Calculated properties

C7H8BrCuNO (P-1, No. 2) | r2SCAN+rVV10 | mean net atomic charge of N from Bader analysis -1.33 e | mean net atomic charge of H from Bader analysis 0.07 e | mean net atomic charge of Cu from Bader analysis 1.04 e | mean net atomic charge of C from Bader analysis 0.21 e | mean net atomic charge of O from Bader analysis -1.12 e | mean net atomic charge of Br from Bader analysis -0.59 e
Li2SrCrN3 (Pbca) | r2SCAN meta-GGA | mean net atomic charge of Li from Bader analysis 0.87 e | mean net atomic charge of Sr from Bader analysis 1.50 e | mean net atomic charge of Cr from Bader analysis 1.59 e | mean net atomic charge of N from Bader analysis -1.61 e